Simulation summary

formula, symmetry, case, method, remark, vibrational frequency in the harmonic approximation [cm⁻¹]
quartz (silicon(IV) oxide), #154, "aluminum–carbon defect pair (Al_Si–C_O), charge +1, C1 symmetry, local vibrational mode: the only one, mainly a stretch of O-C", HSE06 at r2SCAN's lattice, "its lab check passed, but had no case like this", 1520
hydroxyl-terminated monoclinic HfO₂(-111) with 2.3 terminal and 2.3 bridged OH per nm², -, "band of the O-H stretch of weakly hydrogen-bonded OH bonded to Hf (one mode per cell) at the reacting site after the step Mo(CO)6 → Mo(CO)5* + CO, 1.3 nm² cell", PBEsol, such values missed their lab check in r2SCAN+rVV10; the product may have lower forms, 3682